DFT results

Within HSE06 on r²SCAN+rVV10 geometries, an m-ZrO2 (010) slab in vacuum (P21/c, 3 cation layers) (clean slab) (remark: not checked against measurements; it may have no barrier to the lower form; only metastable) is found to have a surface formation energy (mean of both faces) of 1.9 J/m^2, a relative energy ΔE referenced to monoclinic P21/c bulk of 1072.6 meV per cation and an abs(E_vac(top face) − E_vac(bottom face)) of 0.00 eV.
Within one-shot HSE06 on r²SCAN+rVV10 orbitals and geometries, a free-standing (111) slab of polar orthorhombic (Pca21) HfO2 with 5 cation layers (Ps along c, 1×2 surface mesh, O²⁻ added to and removed from the positive and negative faces respectively, 1 each per 90 Å² cell) (remark: not checked against measurements) is found to have a surface formation energy (mean of both faces) of 1.3 J/m^2, a relative energy ΔE referenced to monoclinic P21/c bulk of 439.9 meV per cation, an energy of the parent bulk crystal relative to the bulk monoclinic (P21/c) phase of 71.9 meV per cation, an energy change relative to the bare film per pair of surface charges added (negative = favorable) of -0.493 eV and a Δ(E_vac − E_VBM) relative to the bare film (bulk VBM, mean of the two faces) of -0.08 eV.
Within HSE06 on r²SCAN+rVV10 geometries, a free-standing (110) slab of polar orthorhombic (Pca21) Hf0.5Zr0.5O2 with 8 cation layers (polarization along c, alternating Hf and Zr planes, 1 O replaced by NH per 37 Å² cell on each surface) (remark: not checked against measurements) is found to have a surface formation energy (mean of both faces, relative to the crystal and free NH3 and H2O at 0 K) of 2.1 J/m^2, a relative energy ΔE with the bulk m-phase (P21/c) and isolated NH3 and H2O at 0 K as reference states of 660.8 meV per cation, an energy of the parent bulk crystal relative to the bulk monoclinic (P21/c) phase of 67.1 meV per cation and a reaction energy ΔE per replacement of O with NH on the pristine film, consuming NH3 and releasing H2O (negative if favourable) of 1.098 eV.